First-principles data

(111) face of bare aluminum, ordered monolayer of the sulfonic acid C10H5F17O3S (R-SO3H → RSO3* + ½ H2, R = 1H,1H,2H,2H-perfluorodecyl), molecules packed at 2.9 per nm², 1 to a cell | r2SCAN+rVV10 on rev-vdW-DF2 geometries (remark: not checked against measurements) | bare-substrate work function: 4.13 eV
(111) face of bare platinum, ordered monolayer of the alkyne C8H6 (R-C≡CH → RCC* + ½ H2, R = phenyl), molecules packed at 5 per nm², 2 to a cell | r2SCAN+rVV10 on rev-vdW-DF2 geometries (remark: not checked against measurements) | bare-substrate work function: 5.83 eV
(111) face of bare iridium, ordered monolayer of the phosphonic acid C6H2F5O3P (R-PO(OH)2 → RPO3H* + ½ H2, R = pentafluorophenyl), molecules packed at 2.62 per nm², 1 to a cell | optB88-vdW on rev-vdW-DF2 geometries (remark: not checked against measurements; noisy by about 0.05 eV) | bare-substrate work function: 5.77 eV
unfunctionalized TiN(100), ordered monolayer of the thiol C11H25NS (R-SH → RS* + ½ H2, R = 11-aminoundecyl), molecules packed at 3.74 per nm², 1 to a cell | optB88-vdW on rev-vdW-DF2 geometries (remark: not checked against measurements; noisy by about 0.05 eV) | bare-substrate work function: 3.20 eV
bare β-Mo2N(001), ordered monolayer of the carboxylic acid C13H26O2 (R-COOH → RCOO* + ½ H2, R = dodecyl), 3.69 molecules per nm², 2 per cell | optB88-vdW on rev-vdW-DF2 geometries (remark: not checked against measurements; r2SCAN+rVV10's magnetism here may be an artefact; noisy by about 0.05 eV) | bare-substrate work function: 4.15 eV
unfunctionalized RuAl(110), ordered monolayer of the amine C18H39N (R-NH2 → RNH2*, R = octadecyl), molecules packed at 5.32 per nm², 2 to a cell | optB88-vdW on rev-vdW-DF2 geometries (remark: not checked against measurements; r2SCAN+rVV10's magnetism here may be an artefact; noisy by about 0.05 eV) | bare-substrate work function: 4.91 eV
(111) face of bare rhodium, ordered monolayer of the phosphonic acid C12H27O3P (R-PO(OH)2 → RPO3* + H2, R = dodecyl), molecules packed at 3.22 per nm², 1 to a cell | optB88-vdW on rev-vdW-DF2 geometries (remark: not checked against measurements; noisy by about 0.05 eV) | bare-substrate work function: 5.47 eV
bare Cu(100), ordered monolayer of the phosphonic acid C11H26NO3P (R-PO(OH)2 → RPO3H* + ½ H2, R = 11-aminoundecyl), 4.51 molecules per nm², 2 per cell | optB88-vdW on rev-vdW-DF2 geometries (remark: not checked against measurements; noisy by about 0.05 eV) | bare-substrate work function: 4.85 eV
(0001) face of bare titanium, ordered monolayer of the thiol C6H6S (R-SH → RS* + ½ H2, R = phenyl), molecules packed at 3.37 per nm², 1 to a cell | r2SCAN+rVV10 on rev-vdW-DF2 geometries (remark: not checked against measurements; r2SCAN+rVV10's magnetism here may be an artefact) | bare-substrate work function: 4.63 eV
bare θ-TaN(0001), ending in Ta, ordered monolayer of the amine C10H6F17N (R-NH2 → RNH2*, R = 1H,1H,2H,2H-perfluorodecyl), 3.84 molecules per nm², 2 per cell | optB88-vdW on rev-vdW-DF2 geometries (remark: not checked against measurements; noisy by about 0.05 eV) | bare-substrate work function: 5.26 eV
(111) face of bare gold, ordered monolayer of the sulfonic acid C8H18O3S (R-SO3H → RSO3* + ½ H2, R = octyl), molecules packed at 3.43 per nm², 1 to a cell | optB88-vdW on rev-vdW-DF2 geometries (remark: not checked against measurements; noisy by about 0.05 eV; without the herringbone reconstruction) | bare-substrate work function: 5.48 eV
(0001) face of bare ruthenium, ordered monolayer of the amine C18H39N (R-NH2 → RNH2*, R = octadecyl), molecules packed at 5.29 per nm², 1 to a cell | optB88-vdW on rev-vdW-DF2 geometries (remark: not checked against measurements; noisy by about 0.05 eV) | bare-substrate work function: 5.31 eV
unfunctionalized RuO2(110), ordered monolayer of the phosphonic acid C18H39O3P (R-PO(OH)2 → RPO3H* + H*, R = octadecyl, H* on a surface anion), molecules packed at 3.4 per nm², 2 to a cell | rev-vdW-DF2 (remark: not checked against measurements; r2SCAN+rVV10's magnetism here may be an artefact) | bare-substrate work function: 5.68 eV
(110) face of bare tantalum, ordered monolayer of the alkyne C8H6 (R-C≡CH → RCC* + ½ H2, R = phenyl), molecules packed at 4.35 per nm², 2 to a cell | optB88-vdW on rev-vdW-DF2 geometries (remark: not checked against measurements; noisy by about 0.05 eV) | bare-substrate work function: 4.99 eV